Calculated properties

PBEsol on HSE06 geometries run on α-Al2O3 (R-3c, #167), substitutional silicon impurity at the aluminum site (SiAl), charge 0, spin 1/2, about C3 symmetry, nucleus: Al with 6 O at 1.80 to 1.98 Å, 3.7 Å from the atom with the most spin, mean of 3 alike (remark: this charge is never the stable one) finished: ²⁷Al quadrupolar coupling constant = -4.33 MHz, spin-up minus spin-down electron count in the atom's Voronoi cell = 0.004 electrons